SiH2OC(CF3)(CHC(CF3)(O)) adsorbed on Ir(111) was studied in rev-vdW-DF2 (remark: this method missed its lab check; a pose with a barely broken bond is lower; some starts fell apart, so it may be short-lived), where its E_f vs. H2O(g), CH4(g), SiH4(g), HF(g) and H2(g) equals 6.66 eV.
Within HSE06 (relaxed in HSE06), oxygen interstitial defect in amorphous In-Ga-Zn oxide of metal composition In:Ga:Zn = 1:1:4 (at a site where it rests at charge 0 as a peroxide ion, with O bonded to Zn at 2.03 Å, Zn at 2.10 Å, Zn at 2.11 Å, and O bonded to Zn at 1.96 Å, In at 2.26 Å, Fermi level at the conduction band minimum, against ½O2) (remark: a learned potential made the glass; not checked against measurements, and a related check on crystals missed; one site in one model) is found to have an E_f (q = 0) of 0.68 eV, an E_f (q = -1) of 0.30 eV and an E_f (q = -2) of -0.87 eV.
Within HISS, interstitial H near the interface of amorphous Al2O3 on amorphous InGa3Zn2O8 (1.9 Å into the amorphous Al2O3 from interface 1, bonded to 1 O at charge +1, bonded to 1 Ga at charge -1, Fermi level at the VBM of amorphous InGa3Zn2O8, against H2 molecules) (remark: one site in one model; the H stays a proton, with its electrons on the stack's own atoms; not checked against measurements) is found to have an E_f (q = 0) of 0.90 eV.
Within DD-PBE0, a-InGaZnO (In:Ga:Zn = 3:2:1) with one O atom replaced by N (host O site with Ga/In/In/Zn neighbours originally at 1.91/2.17/2.21/2.24 Å, EF at CB minimum, w.r.t. ½N2 and ½O2) (remark: a learned potential made the glass; not checked against measurements, and a related check on crystals missed; one site in one model) is found to have an E_f (q = +1) of 6.13 eV and an E_f (q = -1) of 3.45 eV.
Within RPBE//rev-vdW-DF2, Mo(EtCp)2 adsorbed on Mo(110) (remark: the same calculation in rev-vdW-DF2 missed its lab check) is found to have a reaction energy of formation from solid molybdenum, gaseous CH4 and gaseous H2 of 14.97 eV.
Within RPBE//rev-vdW-DF2, SiH2I adsorbed on Cu(111) (remark: the same calculation in rev-vdW-DF2 missed its lab check) is found to have a formation energy relative to SiH4(g), HI(g) and H2(g) of -0.84 eV.
interstitial O in amorphous Ga2O3 (at a site where it rests at charge 0 as a peroxide ion, with O bonded to Ga at 2.07 Å, Ga at 2.08 Å, and O bonded to Ga at 1.92 Å, Ga at 1.96 Å, Fermi level at the conduction band minimum, against ½O2) was studied in HISS (remark: a learned potential made the glass; not checked against measurements, and a related check on crystals missed; a single hole may be bound too weakly; one site in one model), where its E_f (q = -1) equals -0.99 eV.
Within r2SCAN+rVV10//rev-vdW-DF2, CH3N(CH)CH3 adsorbed on the Al/Ni-terminated NiAl(110) surface (remark: the same calculation in rev-vdW-DF2 missed its lab check) is found to have a formation energy relative to CH4(g), NH3(g) and H2(g) of 3.21 eV.
Within rev-vdW-DF2, Ru(CH3C(O)CHC(CH2)O)(acac) adsorbed on Ru(10-15) (acac: acetylacetonate) (remark: this method missed its lab check) is found to have an E_f (vs. Ru(s), CH4(g), H2O(g), H2(g)) of 6.84 eV.
Within DD-PBE0, the N_O defect in a-In-Ga-O (In/Ga = 1/1) (for EF at the conduction band minimum and ½N2 and ½O2 reservoirs, at the oxygen site formerly bound to gallium at 1.84 and 1.84 Å and indium at 2.18 Å) (remark: a learned potential made the glass; not checked against measurements, and a related check on crystals missed; a single hole may be bound too weakly; one site in one model) is found to have an E_f (q = 0) of 4.54 eV.
Within HISS, a molecule of N2 occupying an interstice of the amorphous In2O3 network (relative to N2 gas with EF at the conduction band minimum, for a void-adjacent site whose q = 0 configuration is molecular N2 with neither N metal-bound) (remark: a learned potential made the glass; not checked against measurements; without dispersion; one site in one model) is found to have an E_f (q = 0) of 0.96 eV.
Rh(hfac) adsorbed on Rh(211) (hfac: hexafluoroacetylacetonate) was studied in RPBE//rev-vdW-DF2 (remark: the same calculation in rev-vdW-DF2 missed its lab check), where its ΔE_form, energy zero set by solid Rh and H2O, CH4, HF and H2 gases equals 11.47 eV.
Within r2SCAN+rVV10//rev-vdW-DF2, CHC adsorbed on δ-Ni2Si(100) (b < a < c setting) with Ni termination (remark: the same calculation in rev-vdW-DF2 missed its lab check) is found to have a formation energy w.r.t. CH4(g) + H2(g) of 3.48 eV.
Within DD-PBE0, a-InGaZnO (In:Ga:Zn = 1:4:1) with one O atom replaced by N (O site originally coordinated by three Ga (1.82, 2.03, 2.18 Å) and one In (2.34 Å), EF at the CBM, referenced to ½N2 and ½O2) (remark: a learned potential made the glass; not checked against measurements, and a related check on crystals missed; one site in one model) is found to have an E_f (q = +1) of 6.77 eV and an E_f (q = -1) of 2.85 eV.
F_i defect in amorphous In-Ga oxide, cation ratio In:Ga = 3:1 (site occupied as fluoride at defect charge -1, F bound 1.86 Å from Ga and 2.55 Å from In, electron chemical potential at the CBM, ½F2 reference state) was studied in DD-PBE0 (remark: a learned potential made the glass; not checked against measurements; one site in one model), where its E_f (q = -1) equals -3.10 eV.
Within HSE06 (relaxed in HSE06), oxygen vacancy in low-density amorphous InGaZnO4 (5.53 g/cm³) (mean across sites, EF at CBM, reservoir ½O2) (remark: a learned potential made the glass; not checked against measurements; some of its traps are shallow in r2SCAN, and may ionise in a larger cell) is found to have an E_f (q = 0) of 3.36 eV.
Within r2SCAN, F_i defect in amorphous In-Zn oxide, cation ratio In:Zn = 5:1 (site where it relaxes to a fluoride ion in the -1 charge state, d(F–In) = 2.19, 2.25, 2.34 Å, EF = EC, μ_F = ½E(F2)) (remark: a learned potential made the glass; not checked against measurements; one site in one model) is found to have an E_f (q = -1) of -2.65 eV.
Within optB88-vdW//rev-vdW-DF2, Al(N(CH3)2)(acac) adsorbed on Al/Ir-terminated IrAl(110) (acac: acetylacetonate) (remark: the same calculation in rev-vdW-DF2 missed its lab check) is found to have a ΔE_form, energy zero set by solid Al and CH4, H2O, NH3 and H2 gases of 1.94 eV.
Within optB88-vdW//rev-vdW-DF2, W((CH3)3CN)2(CH3NCH2)(N(CH3)2) adsorbed on W(110) (remark: the same calculation in rev-vdW-DF2 missed its lab check) is found to have an E_f (vs. W(s), CH4(g), NH3(g), H2(g)) of 4.83 eV.
a-InGaZnO (In:Ga:Zn = 1:2:1) with one O atom replaced by F (former O site (originally Ga/Ga/Zn/In neighbors at 1.95/1.98/2.03/2.16 Å), EF at CB edge, vs. 1/2 F2 and 1/2 O2) was studied in HISS (remark: a learned potential made the glass; not checked against measurements; one site in one model; the ion has left its site, so it's more like an interstitial near a neutral vacancy), where its E_f (q = -1) equals 0.50 eV.
Within HSE06, a near-interface hydrogen interstitial in SiO2/4H-SiC(1-100) (1.8 Å into the amorphous SiO2 from interface 1, bonded to 1 O at charge +1, bonded to 1 O at charge -1, Fermi level at the VBM of 4H-SiC, against H2 molecules) (remark: one site in one model; not checked against measurements) is found to have an E_f (q = +1) of -0.97 eV.
Within rev-vdW-DF2, atomic H adsorbed on Si-terminated CoSi2(111) (remark: this method missed its lab check) is found to have a formation energy referenced to gas-phase H2 of -0.35 eV.
interstitial O in amorphous In-Ga-Zn oxide (In:Ga:Zn = 1:3:6) (at a site where it rests at charge 0 as a peroxide ion, with O bonded to Ga at 1.92 Å, Zn at 2.13 Å, Zn at 2.19 Å, and O bonded to Zn at 2.08 Å, Ga at 2.08 Å, Fermi level at the conduction band minimum, against ½O2) was studied in DD-PBE0 (remark: a learned potential made the glass; not checked against measurements, and a related check on crystals missed; one site in one model; includes a lasting rearrangement of the glass), where its E_f (q = -2) equals -2.53 eV.
Within HSE06, interstitial H near the interface of Si3N4 with Al0.25Ga0.75N of either polarity (5.0 Å into the amorphous Si3N4 from interface 1, the metal face, (0001), of Al0.25Ga0.75N against Si3N4, bonded to 1 N at charge +1, bonded to 1 Si at charge -1, Fermi level at the VBM of Al0.25Ga0.75N, against H2 molecules) (remark: one site in one model; its depth differs with its charge; not checked against measurements) is found to have an E_f (q = +1) of -2.83 eV.